DFT results

With r²SCAN+rVV10, we obtain for R-3c AlF3(01-12) deposited on Fm-3m NbN(100) (remark: an idealized interface; this method failed its lab check) a frozen-ion inverse interfacial capacitance of 2.0 m²/F and an added EOT (electronic response only) of 0.7 Å.
Calculations on P2_1 HfZrO4(001) deposited on Im-3m Fe(110) with r²SCAN+rVV10 (remark: an idealized interface; this method failed its lab check) yield a frozen-ion inverse interfacial capacitance of -1.0 m²/F and an added EOT (electronic response only) of -0.4 Å.